Calculated properties

compound & system & theory & remark & ΔE$_{vac}$ relative to the adsorbate-free surface [eV] \\
\hline
Ge(100)-(2×1), with one OH and one H on each dimer, and every OH on the same side of the row & adsorbed product of the step O-H* + ZrCl4 → O-ZrCl3* + HCl, coverage 0.78 per nm² & r2SCAN on r2SCAN+rVV10 geometries & the product may have lower forms & 0.84 \\
Si$_{0.5}$Ge$_{0.5}$(100)-p(2×2) (clean, asymmetric-dimer model) & reacted O2 (split into O (on Si) and O (on Ge and Si)), coverage 0.82 per nm² & r2SCAN on r2SCAN+rVV10 geometries & one random arrangement of the alloy; other products may be lower & 0.20 \\
bare Si(111), with adatoms and rest atoms (2×2) & intact adsorbed HfCl4, coverage 0.65 per nm² & r2SCAN on r2SCAN+rVV10 geometries & the real surface's full reconstruction is left out; partly dissociated, with a bond stretched by over 18%; at best metastable, as a reacted form is lower & 0.22 \\
hydroxylated α-cristobalite SiO$_2$(101) (single silanols, 4.9 OH/nm²) & adsorbed product of the step O-H* + Sb(NMe2)3 → O-Sb(NMe2)2* + HNMe2, coverage 0.61 per nm² & r2SCAN on r2SCAN+rVV10 geometries & the product may have lower forms & -0.64 \\
bare α-Al2O3(0001) & intact adsorbed Ta(NtBu)(NEt2)3, coverage 0.73 per nm² & r2SCAN on r2SCAN+rVV10 geometries & partly dissociated, with a bond stretched by over 18% & -0.80 \\
clean Cu$_2$O(111) & reacted AlMe2(OiPr) (split into C4H10AlO (on Cu and O) and CH3 (on O)), coverage 0.81 per nm² & r2SCAN on r2SCAN+rVV10 geometries & another termination may be more stable; the surface is metastable, as it has a lower form; includes a rearrangement of the slab; other products may be lower & -0.77 \\
bare In0.5Ga0.5As(110) & reacted SF6 (split into F3S (with no bond to the surface), F (on In), F (on As) and F (on Ga)), coverage 0.69 per nm² & r2SCAN on r2SCAN+rVV10 geometries & the alloy is an ordered stand-in; other products may be lower & -0.01 \\
pristine monoclinic ZrO$_2$($\bar{1}$11) & reacted SiBr4 (split into Br3Si (on O and Zr) and Br (on Zr)), coverage 0.75 per nm² & r2SCAN on r2SCAN+rVV10 geometries & other products may be lower & 0.10 \\
a-InGaZnO$_4$ with OH coverage of 6.9 nm⁻² & intact adsorbed RuCp2, coverage 0.86 per nm² & r2SCAN on r2SCAN+rVV10 geometries & one small patch, and a learned potential made the glass; the surface is metastable, as it has a lower form & -0.31 \\
clean (110) face of TiO$_2$ in the rutile structure & adsorbed product of the step H2O → OH* + H* (H2O dissociates at a bond to H), coverage 0.87 per nm² & r2SCAN on r2SCAN+rVV10 geometries & the product may have lower forms & -0.50 \\